Computed values

| Compound | Case | Functional | Remark | Result |
|---|---|---|---|---|
| gas-phase reaction Al(OAc)3 → Al(OAc)2 + OAc | - | a collision-limit estimate on CCSD(T)//PBE0-D3(BJ) | not checked against measurements; the program warned about an electronic state | log10 of an upper bound on the high-pressure rate constant in s⁻¹ (200 °C) -44.0; log10 of an upper bound on the high-pressure rate constant in s⁻¹ (300 °C) -32.7; log10 of an upper bound on the high-pressure rate constant in s⁻¹ (400 °C) -24.8 |
| the gas-phase reaction GaCl2(Me-amd) → GaCl2 + Me-amd | Me-amd: N,N'-dimethylacetamidinato | a collision-limit estimate on PBE0-D3(BJ) | not checked against measurements | log10 of an upper bound on the high-pressure rate constant in s⁻¹ (200 °C) -22.9; log10 of an upper bound on the high-pressure rate constant in s⁻¹ (300 °C) -15.4; log10 of an upper bound on the high-pressure rate constant in s⁻¹ (400 °C) -10.1 |
| the gas-phase reaction Ru(iPr-amd)2 → Ru(iPr-amd) + iPr-amd | iPr-amd: N,N'-diisopropylacetamidinato | a collision-limit estimate on ωB97M-V//PBE0-D3(BJ) | not checked against measurements; a ground state's spin is unsure | log10 of an upper bound on the high-pressure rate constant in s⁻¹ (200 °C) -24.9 |
| the gas-phase reaction Mo(PF3)6 → Mo(PF3)5 + PF3 | - | a collision-limit estimate on ωB97M(2)//PBE0-D3(BJ) | not checked against measurements | log10 of an upper bound on the high-pressure rate constant in s⁻¹ (200 °C) -0.1 |
| the gas-phase reaction Rh(iPr-amd)3 → Rh(iPr-amd)2 + iPr-amd | iPr-amd: N,N'-diisopropylacetamidinato | a collision-limit estimate on PBE0-D3(BJ) | not checked against measurements | log10 of an upper bound on the high-pressure rate constant in s⁻¹ (300 °C) 0.4; log10 of an upper bound on the high-pressure rate constant in s⁻¹ (400 °C) 3.9 |
| the gas-phase reaction W(CO)5(PH3) → W(CO)5 + PH3 | - | a collision-limit estimate on CCSD(T)//PBE0-D3(BJ) | not checked against measurements | log10 of an upper bound on the high-pressure rate constant in s⁻¹ (200 °C) -0.4; log10 of an upper bound on the high-pressure rate constant in s⁻¹ (300 °C) 2.8; log10 of an upper bound on the high-pressure rate constant in s⁻¹ (400 °C) 5.0 |
| the gas-phase reaction Fe(CO)4(CNMe) → Fe(CO)3(CNMe) + CO | CNMe: methyl isocyanide | a collision-limit estimate on CCSD(T)//PBE0-D3(BJ) | not checked against measurements; a ground state's spin is unsure; a large T1 diagnostic | log10 of an upper bound on the high-pressure rate constant in s⁻¹ (200 °C) 0.0; log10 of an upper bound on the high-pressure rate constant in s⁻¹ (300 °C) 3.4; log10 of an upper bound on the high-pressure rate constant in s⁻¹ (400 °C) 5.9 |
| the gas-phase reaction Cu(nacnac)(PH3) → Cu(nacnac) + PH3 | nacnac: N,N'-dimethyl-2,4-pentanediiminato | a collision-limit estimate on PBE0-D3(BJ) | not checked against measurements | log10 of an upper bound on the high-pressure rate constant in s⁻¹ (200 °C) 5.0; log10 of an upper bound on the high-pressure rate constant in s⁻¹ (300 °C) 7.2; log10 of an upper bound on the high-pressure rate constant in s⁻¹ (400 °C) 8.7 |